Simulation summary

LC-ωPBE-D3(BJ)/SMD//B3LYP-D4 with no outer waters and a literature proton hydration energy run on the aqueous equilibrium [Zn(C2H8N2)(H2O)4]²⁺ ⇌ [Zn(C2H8N2)(OH)(H2O)2]⁺ + H2O + H⁺, ligand, in any protonation state: ethylenediamine (remark: the same calculation in ωB97M-V/SMD missed its lab check; the method's mean absolute error on like measurements is 4.1 log units) finished: pKa (25 °C) = 8.5
r2SCAN+rVV10 run on P42/nmc-phase Hf0.5Zr0.5O2 whose cation sites are 12.5% La and whose anion sites are 6.25% F, stress-free, one quasi-random Hf14Zr14La4O60F4 cell (remark: the tetragonal cell is distorted, and is tetragonal only on average) finished: cell volume normalized per cation site = 35.18 Å3
LAK ΔSCF on r2SCAN geometries run on In-Ga-Zn oxide (amorphous, 3:1:2 metal atomic ratio), metal with a share of the trapped electrons at interstitial H (charge -1; with two electrons trapped on metals) (remark: not checked against measurements; a learned potential made the glass; without the cell's charged background, about 0.2 eV higher per unit of positive charge; most sites may ionize in a larger cell; some sites aren't minima in HSE06; some sites include a lasting rearrangement of the glass; most sites are probably less stable than at charge +1) finished: average In 3d chemical shift at 28 indium sites from the mean indium binding energy in the defect-free film = -0.45 eV, lowest In 3d binding energy shift among 28 In sites with respect to the In average in the defect-free film = -1.18 eV, highest In 3d core-level shift among 28 In sites, relative to the mean In 3d binding energy of the defect-free film = 0.00 eV, In 3d BE shift vs. the defect-free film's In mean (average of the 10 sites with 3 O as bonded neighbors) = -0.48 eV, In 3d BE shift vs. the defect-free film's In mean (average of the 12 sites with 4 O as bonded neighbors) = -0.42 eV, In 3d BE shift vs. the defect-free film's In mean (average of the 6 sites with 5 O as bonded neighbors) = -0.47 eV
B2GP-PLYP-D3(BJ)//ωB97X-D3(BJ) run on gas-phase dissociative electron attachment e⁻ + SiH2(OMe2) → SiH(OMe2)⁻ (as loosely held pieces) + H (remark: not checked against measurements) finished: minimum energy thermochemically required for the reaction at 0 K = 2.65 eV
r2SCAN + transition-state theory run on H_i defect in amorphous In-Zn oxide, cation ratio In:Zn = 2:1, 168-atom sample no. 2 (remark: a learned potential made the glass; not checked against measurements) finished: hydrogen/deuterium diffusion coefficient ratio, DH/DD, at 100 °C = 2.1, hydrogen/deuterium diffusion coefficient ratio, DH/DD, at 200 °C = 1.8, hydrogen/deuterium diffusion coefficient ratio, DH/DD, at 300 °C = 1.6, hydrogen/deuterium diffusion coefficient ratio, DH/DD, at 400 °C = 1.5
r2SCAN+rVV10 run on a parallel bilayer of WSi2N4 midway between AbBcBbA BcCaCcB and AbBcBbA CaAbAaC stacking, sites lettered from the bottom, anions in capitals (remark: not checked against measurements) finished: energy relative to AbBcBbA BcCaCcB stacking = 12.71 meV per unit cell, interlayer separation measured between the facing planes of atoms = 3.076 angstrom
r2SCAN+rVV10//rev-vdW-DF2 run on Mo(C6H6)/Mo(110) (remark: the same calculation in rev-vdW-DF2 missed its lab check) finished: ΔEf (vs. Mo(s), CH4(g), H2(g)) = 5.63 eV
RPBE//rev-vdW-DF2 run on the reaction Al(N(CH3)2)Cl* → AlCl* + N(CH3)2* on Al-terminated γ-TiAl(110) (remark: this method puts whole depositions too far uphill) finished: reaction energy with each species adsorbed separately = 0.41 eV
rev-vdW-DF2 run on reaction 3 Ir(EtCp)(cod)(g) + 5 SiH4(g) → Ir3Si5(s) + 3 cyclo[C(CHCH3)CHCHCHCH](g) + 6 C2H4(g) + 3 C2H2(g) + 5/2 H2(g) + 6 CH4(g), cod: 1,5-cyclooctadiene (remark: this method missed its lab check, putting depositions too far uphill) finished: electronic reaction energy ΔEr = 0.49 eV, ΔG at 200 °C with each gas at 1 bar = -9.71 eV, ΔG at 300 °C with each gas at 1 bar = -11.79 eV, ΔG at 400 °C with each gas at 1 bar = -13.86 eV
RPBE run on S substituting for Al at the metastable form of the coincidence interface of NiAl(110) with N-terminated wurtzite AlN(000-1), one solute atom per 0.93 nm², matched at 8:11 surface cells, rotated by 12.4°, AlN strained by 3.7% and -2.7% (remark: the same calculation in r2SCAN missed its lab check; an idealized interface, with no sites tried inside the AlN; the clean interface may be only metastable; the conductor would break within itself first; the fracture surfaces are metastable) finished: Rice-Wang change in work of separation per solute atom, solute on the NiAl fracture surface (negative if embrittling) = -1.46 eV
r2SCAN+rVV10 run on a shorted capacitor of polar (Pca21) ZrO2 (001) between V-ended VN(111) electrodes, 8 cation planes thick, rock-salt VN strained to fit the film, abrupt single-domain model, polarization counted from cubic fluorite, at the interface that the polarization points toward (remark: not checked against measurements; the electrode is strained by up to 5.0%) finished: areal density of O(film)–V(electrode) contacts = 10.0 per nm², minimum O(film)–V(electrode) interatomic distance d_min = 1.93 angstrom, mean interfacial bond length between film O and electrode V = 2.06 angstrom, areal density of Zr(film)–V(electrode) contacts = 25.0 per nm², minimum Zr(film)–V(electrode) interatomic distance d_min = 2.72 angstrom, mean interfacial bond length between film Zr and electrode V = 3.16 angstrom
transition-state theory on optB88-vdW//r2SCAN+rVV10 run on a-SiO2 slab with 4.1 surface OH per nm², (dimethylamino)dimethyl(3,3,3-trifluoropropyl)silane adsorbed, 1.45 nm² cell, gas at 10 Pa (remark: not checked against measurements; one patch of a glass that a learned potential made; the slab has a lower form) finished: log10 of the equilibrium fractional coverage by the intact molecule at 250 °C, ignoring reactions = -2.6
rev-vdW-DF2 run on adsorbed cyclo-CH2CH2CH2CH2CH2CH2CH2CH2 on the (111) surface of rhodium finished: maximum C–C bond distance in the adsorbate = 1.54 angstrom
PBE0-D3(BJ)//ωB97X-D3(BJ) run on gas-phase dipolar dissociation e⁻ + IBr → I⁺ + Br⁻ + e⁻ (remark: not checked against measurements) finished: minimum energy thermochemically required for the reaction at 0 K = 8.90 eV
r2SCAN run on SiO2 on pseudomorphic Si0.75Ge0.25(001) with the in-plane lattice constant of Si, Si dangling bond (backed by two Si and one Ge, a centre of the Pb family) near the interface, 0.9 Å into the Si0.75Ge0.25 from interface 1, total charge 0, reaction: Si• + H2 → Si-H + H (remark: one path at one site in one model; the released atom ends up bonded, not free; the same calculation in HSE06 missed its lab check) finished: initial-state energy relative to the isolated neutral dangling bond and gas-phase H2 = 0.07 eV, energy at the top of the minimum-energy path relative to the unreacted neutral dangling bond and isolated H2 = 1.20 eV, ΔE(∞), reactants and products each at infinite separation = 1.23 eV
r2SCAN+rVV10//rev-vdW-DF2 run on H loss from (CH3)3CN* to form CH3C(CH2)(CH3)N* and H* on the Si-terminated (112) facet of tetragonal-phase MoSi2 already carrying 16.9 Si adatoms per nm², 1.24 nm² cell (remark: the same calculation in rev-vdW-DF2 missed its lab check on clean surfaces' barriers; the surface itself rearranges; the layer rearranges into a lower form than its reference; the layer has a lower arrangement that the search missed; counts from the reactant's rearranged layer) finished: ETS − EIS, with the adsorbed reactant as initial state = 2.16 eV, reverse reaction barrier with respect to separately adsorbed products = 2.92 eV
B3LYP-D4/C-PCM run on second transition state in the aqueous cleavage of the Si-H bond of Si(SiH3)(CH3)(OH)-H (a cluster model of silicon with carbon) by OH⁻, 3 further explicit waters, etchant at 1 mol/L, associative path; at this point: Si-H breaks and 2 H transfers finished: Si(central)–H(leaving) bond length = 2.302 angstrom, magnitude of the imaginary frequency ν‡ = 273 cm^-1
transition-state theory on rev-vdW-DF2//r2SCAN+rVV10 run on bare W(110) surface, reaction EtSH → C2H5S* + H* (by C-H scission; EtSH = ethanethiol), 1.13 nm² cell, gas at 10 Pa (remark: this method missed its lab check on sticking probabilities; assumes that the H is carried off; with estimated vibrations) finished: log10 of the net rate per site in s⁻¹ at 150 °C, for this reaction in the absence of competing ones = 4.5, log10 of the net rate per site in s⁻¹ at 250 °C, for this reaction in the absence of competing ones = 4.5, log10 of the net rate per site in s⁻¹ at 350 °C, for this reaction in the absence of competing ones = 4.4, log10 of the net rate per site in s⁻¹ at 450 °C, for this reaction in the absence of competing ones = 4.4
transition-state theory with Eckart tunneling on ωB97M-V//ωB97X-D3(BJ) run on the gas-phase silylation B(CH3)3 + SiH4 → CH3B(CH3)SiH3 + CH4 (remark: not checked against measurements) finished: log₁₀ reaction probability per collision (100 °C, high-pressure limit) = -22.9, log₁₀ reaction probability per collision (200 °C, high-pressure limit) = -18.9, log₁₀ reaction probability per collision (300 °C, high-pressure limit) = -16.3, log₁₀ reaction probability per collision (400 °C, high-pressure limit) = -14.4
optB88-vdW//rev-vdW-DF2 run on surface reaction SiH3SiH_ads → SiH3_ads + SiH_ads on CoSi2(111), Si termination (remark: not checked against measurements) finished: reaction energy with each species adsorbed separately = -0.46 eV
CCSD(T)//ωB97X-D3(BJ) run on silylation channel of the gas-phase GeCl4 + SiH2Cl2 reaction leading to GeCl3SiHCl2 + HCl (remark: not checked against measurements) finished: enthalpy change from reactants to products at 298 K = 44.8 kJ mol⁻¹
ωB97M-V//ωB97X-D3(BJ) run on gaseous TeI3, name: tellurium triiodide (remark: not checked against measurements) finished: vertical IP = 8.02 eV, adiabatic IP = 7.27 eV, electron affinity (adiabatic) = 3.82 eV
r2SCAN+rVV10 run on bare Cu(111) surface, reaction AlMe3 → AlMe2* + Me* (AlMe3 = trimethylaluminium) at a full inhibitor layer of acetic acid (bound by AcOH → C2H3O2* + ½ H2; 6.7 per nm²), less one molecule per cell,, 1.48 nm² cell (remark: not checked against measurements; from a constrained structure, not a true saddle; the inhibitors move aside, over an unknown barrier; the true top may be higher) finished: apparent activation energy relative to the separated reactants = -0.45 eV, barrier height measured from the adsorbed state = 0.79 eV, inhibitor-induced shift in transition-state energy (inhibited minus uninhibited surface, each at its best site) = 0.46 eV
r2SCAN-D4//ωB97X-D3(BJ) run on the gas-phase ligand exchange Rh(CH2CHCH2)3 + SiH2I2 → Rh(CH2CHCH2)2I + SiH2ICH2CHCH2 (remark: not checked against measurements) finished: 298 K activation enthalpy for the singlet channel measured from the separated-reactant asymptote = 31.1 kJ mol⁻¹
r2SCAN+rVV10 run on bare TiN(100), MoCl5 adsorbed on a full inhibitor layer of 3-hexyne (bound by hexyne → C6H9* + ½ H2; 2.8 per nm²), 1.78 nm² cell finished: smallest separation between an Mo atom of the molecule and an C atom of an inhibitor = 2.68 angstrom, shortest adsorbate–surface Cl–Ti distance (Cl of the adsorbate, Ti of the surface) = 2.46 angstrom, z(Mo, precursor) − z(top heavy atom, undisturbed layer) = -0.6 angstrom, adsorbate net charge from Bader analysis = -1.39 e
r2SCAN run on amorphous Ga-Zn oxide (Ga:Zn = 1:1), O atom (neighbours Ga at 1.82 Å (which has 3 O), Ga at 1.83 Å (4 O), Zn at 1.96 Å (4 O); 3.1 Å from the defect) at an O vacancy (charge +1; the missing O was bonded to 2 Ga and 1 Zn; nearest metals Ga at 1.9 Å, Ga at 1.9 Å, Ga at 3.5 Å, Ga at 3.6 Å and Zn at 3.6 Å) (remark: a learned potential made the glass; the structure isn't a minimum in HSE06; this form is never the stable one in HSE06) finished: local s spin magnetization inside the PAW sphere = 0.004 electrons, p-projected spin density integrated over the atomic PAW sphere = 0.053 electrons
r2SCAN run on molecular N2 trapped interstitially in an amorphous In/Ga/Zn oxide, In:Ga:Zn = 2:1:2, charge 0, as an N2 molecule, with N bonded to Zn at 2.34 Å, and N bonded to no metal (remark: a learned potential made the glass) finished: interatomic distance in the N–N bond = 1.097 angstrom, highest harmonic wavenumber of the defect with the host atoms frozen = 2337 cm^-1, mean Bader charge on those nitrogen atoms = -0.07 e
HSE06 run on a regular Si-Si bond near the interface of nitrided SiO2 on Si(001), 1.2 Å into the Si from interface 1, total charge 0, reaction: Si-Si + H2O → Si-OH + H-Si (remark: one path at one site in one model; not checked against measurements) finished: forward activation energy = 2.15 eV, reverse barrier = 1.47 eV, reaction energy = 0.68 eV
r2SCAN+rVV10 with PBEsol's Born charges and ε∞ run on rutile TiO2 with 1 Mg for Ti and 1 O vacancy in 8 formula units, lowest arrangement found, (110) film clamped to the lattice of RuO2, space group P1, the ideal rutile cell's axes a ≤ b, single domain at 0 K and fixed strain (remark: this method missed its lab check; for one orientation of the dopants; the cell is polar, so this may be a frozen ferroelectric's response; r2SCAN+rVV10 missed a lab check of how strain shifts anatase's soft mode; undoped rutile TiO2 comes out much too soft) finished: polarisation response to a 1 MV/cm field normal to the film, in the more polarisable sense = 10.59 μC cm⁻², out-of-plane Wst at 1 MV/cm (softer field polarity) = 5.60 J/cm³
HISS run on interstitial hydrogen in low-density amorphous InGaZnO4 (5.24 g/cm³), Fermi level at the conduction band minimum, against ½H2 (remark: a learned potential made the glass; not checked against measurements; some of its traps are shallow in r2SCAN, and may ionise in a larger cell) finished: standard deviation of the formation energy over sites, charge state -1 = 0.45 eV
r2SCAN run on 4H-SiC, Rh_i, net spin 2 μB at charge +1 and 1 μB at charge 0, in a metastable form at charge 0 (remark: the spin is unsure; this method missed its lab check) finished: (+/0) CTL above the VBM = 0.93 eV, (+/0) CTL below the CBM = 1.68 eV
scalar-relativistic r2SCAN run on isolated neutral O–Sr atom pair, lowest electronic state found finished: gap from the lowest to the next electron configuration found with the atoms 0.6 Å apart = 0.14 eV, gap from the lowest to the next electron configuration found with the atoms 0.7 Å apart = 0.62 eV